Computed values

PdRhFe [P4/nmm] | SCAN+rVV10 | net moment: 1.2 μB per atom
Al₅Cu₂NiCoRu [Amm2], -3.6% uniaxial strain along [001], other dimensions held | r2SCAN meta-GGA | net moment: 0.0 μB per atom
Co3Ru2Cu2 [C2/m] | r2SCAN meta-GGA | net moment: 1.1 μB per atom
Co₃SmB₂ [P6/mmm] | PBEsol+SOC | net moment: 0.8 μB per atom [lab value: saturation moment per atom 0.0297 μB]
CuCo₂ [I4/mcm] | MS-PBEl | net moment: 1.2 μB per atom
Ti5FeZn4 [P4/mmm], on the lattice of Zr5FeZn4 | r2SCAN meta-GGA (remark: doubtful) | net moment: 0.3 μB per atom
L10 PtNi, +2.4% biaxial strain in the (100) plane, other dimensions held | r2SCAN+SOC | net moment: 0.6 μB per atom [lab value: unstrained PtNi (disordered, Fm-3m): saturation moment per atom 0.25 μB (disordered, vibrating sample magnetometer)]
Mn (manganese) [Im-3m], at 10 GPa | r2SCAN meta-GGA (remark: doubtful) | net moment: 1.2 μB per atom
Co₂PbF₆ [P-31m] | r2SCAN+rVV10 | net moment: 0.7 μB per atom
Ni₅Au₃ [I-4m2], spins ferromagnetic | DFT (PBEsol) | net moment: 0.3 μB per atom
CrW₄NbN₆ [P-6m2], spins alternating (10-10) planes | DFT (PBEsol) | net moment: 0.0 μB per atom
Hg₃MnSe₄ [P-43m] | N12 | net moment: 0.6 μB per atom
Co₃Fe₃Mn₂Hf₄ [C2/m] | HSE06 hybrid DFT | net moment: 1.2 μB per atom
AgInVF6 [F-43m] | r2SCAN meta-GGA | net moment: 0.1 μB per atom
Ni₆Pd₂Fe [C2/m] | BEEF-vdW | net moment: 0.8 μB per atom
FeVTa₆ [Cmmm] | r2SCAN meta-GGA | net moment: 0.1 μB per atom
Cu₃Ni₂Co₂ [Imm2] | DFT (PBEsol) | net moment: 0.6 μB per atom
Rh₂CoSe₄ [C2/m] | HSE06 hybrid DFT | net moment: 0.4 μB per atom
Fe₄Ti₃Mg [R-3m] | HSE06 hybrid DFT (remark: doubtful) | net moment: 0.5 μB per atom
GaLi₅Mn₂ [Pbam] | DFT (PBEsol) | net moment: 0.0 μB per atom
PtCr₂WC [P4/mmm], +1% biaxial strain in the (001) plane, other dimensions held | AM05 | net moment: 0.0 μB per atom
CuCo₇Ta₃Nb [P3m1] | r2SCAN meta-GGA | net moment: 0.8 μB per atom
Mo3MnGa2C2 [P3m1] | BEEF-vdW | net moment: 0.2 μB per atom
InNi₂Np₂ [P4/mbm] | PBEsol+SOC (remark: not the ground state) | net moment: 1.2 μB per atom